Computed values

[r²SCAN+rVV10] CuInSe2 in P2/m, #10: average surface energy of the equilibrium crystal shape = 0.32 J/m2, fraction of the Wulff shape covered by the predominant {hkl} family = 43 %, flatness of the Wulff polyhedron = 1.12, elongation of the Wulff shape = 2.26, Wadell sphericity of the Wulff polyhedron = 0.79, energy of formation of a 5 nm nanocrystal = -0.409 eV per atom
[r²SCAN+rVV10] K3TaSe4 in Pmn21: average surface energy of the equilibrium crystal shape = 0.19 J/m2, flatness of the Wulff polyhedron = 1.02
[r²SCAN+rVV10] LiSr2SiCl in P63/mmc: average surface energy of the equilibrium crystal shape = 0.57 J/m2, fraction of the Wulff shape covered by the predominant {hkl} family = 37 %, flatness of the Wulff polyhedron = 1.55, elongation of the Wulff shape = 1, Wadell sphericity of the Wulff polyhedron = 0.90, energy of formation of a 5 nm nanocrystal = -1.055 eV per atom
[r²SCAN+rVV10] Th13O14Te12 in I4/mmm, #139: average surface energy of the equilibrium crystal shape = 0.56 J/m2, fraction of the Wulff shape covered by the predominant {hkl} family = 69 %, flatness of the Wulff polyhedron = 4.34, elongation of the Wulff shape = 1, Wadell sphericity of the Wulff polyhedron = 0.65, energy of formation of a 5 nm nanocrystal = -2.891 eV per atom
[DFT-r2SCAN] Sr4TiO6 in R-3c, #167: average surface energy of the equilibrium crystal shape = 1.01 J/m2, fraction of the Wulff shape covered by the predominant {hkl} family = 42 %, flatness of the Wulff polyhedron = 1, elongation of the Wulff shape = 1.37, Wadell sphericity of the Wulff polyhedron = 0.94, energy of formation of a 5 nm nanocrystal = -3.031 eV per atom
[r²SCAN+rVV10] CsCu2TaTe2S2 in Ama2, #40 (remark: with most of the surface rearranged): average surface energy of the equilibrium crystal shape = 0.33 J/m2, fraction of the Wulff shape covered by the predominant {hkl} family = 47 %, flatness of the Wulff polyhedron = 1.2
[r²SCAN+rVV10] Ba4N2I in R-3m, #166: average surface energy of the equilibrium crystal shape = 0.32 J/m2, flatness of the Wulff polyhedron = 1, elongation of the Wulff shape = 1.03, Wadell sphericity of the Wulff polyhedron = 0.87, energy of formation of a 5 nm nanocrystal = -0.921 eV per atom
[DFT-r2SCAN] Hf2BO in R-3m, #166: average surface energy of the equilibrium crystal shape = 1.62 J/m2, fraction of the Wulff shape covered by the predominant {hkl} family = 51 %, flatness of the Wulff polyhedron = 1.46, elongation of the Wulff shape = 1, Wadell sphericity of the Wulff polyhedron = 0.87, energy of formation of a 5 nm nanocrystal = -1.537 eV per atom
[r²SCAN+D4] HfGeTe4 in Cmc21, #36: average surface energy of the equilibrium crystal shape = 0.28 J/m2
[DFT-r2SCAN] Sc2Zr2GeSi2Se in Cmcm, #63: average surface energy of the equilibrium crystal shape = 0.63 J/m2, fraction of the Wulff shape covered by the predominant {hkl} family = 63 %, flatness of the Wulff polyhedron = 3.5, elongation of the Wulff shape = 1.03, Wadell sphericity of the Wulff polyhedron = 0.69, energy of formation of a 5 nm nanocrystal = -1.031 eV per atom
[r²SCAN+rVV10] La3BiN in Pm-3m: average surface energy of the equilibrium crystal shape = 0.90 J/m2, fraction of the Wulff shape covered by the predominant {hkl} family = 39 %, flatness of the Wulff polyhedron = 1, elongation of the Wulff shape = 1, Wadell sphericity of the Wulff polyhedron = 0.96, energy of formation of a 5 nm nanocrystal = -0.996 eV per atom
[DFT-r2SCAN] NaVB2O6 in Cmc21, #36: average surface energy of the equilibrium crystal shape = 0.22 J/m2, fraction of the Wulff shape covered by the predominant {hkl} family = 68 %, flatness of the Wulff polyhedron = 8.09
[DFT-r2SCAN] natisite-type Li2TiGeO5: average surface energy of the equilibrium crystal shape = 0.83 J/m2, fraction of the Wulff shape covered by the predominant {hkl} family = 71 %, flatness of the Wulff polyhedron = 2.33, elongation of the Wulff shape = 1, Wadell sphericity of the Wulff polyhedron = 0.80, energy of formation of a 5 nm nanocrystal = -2.447 eV per atom
[DFT-r2SCAN] Ir2AgP2Br in I4/mmm, #139, face: (0 0 1): average surface energy of the equilibrium crystal shape = 0.37 J/m2, fraction of the Wulff shape covered by the predominant {hkl} family = 76 %, flatness of the Wulff polyhedron = 6.24, elongation of the Wulff shape = 1, Wadell sphericity of the Wulff polyhedron = 0.56, energy of formation of a 5 nm nanocrystal = -0.384 eV per atom
[DFT-r2SCAN] La2ThO5 in R-3m, #166: average surface energy of the equilibrium crystal shape = 0.83 J/m2, fraction of the Wulff shape covered by the predominant {hkl} family = 82 %, flatness of the Wulff polyhedron = 1, elongation of the Wulff shape = 1.01, Wadell sphericity of the Wulff polyhedron = 0.85, energy of formation of a 5 nm nanocrystal = -3.755 eV per atom
[DFT-r2SCAN] LaCeO2 in R-3m, #166: average surface energy of the equilibrium crystal shape = 0.98 J/m2, flatness of the Wulff polyhedron = 1.04, elongation of the Wulff shape = 1, Wadell sphericity of the Wulff polyhedron = 0.90, energy of formation of a 5 nm nanocrystal = -2.940 eV per atom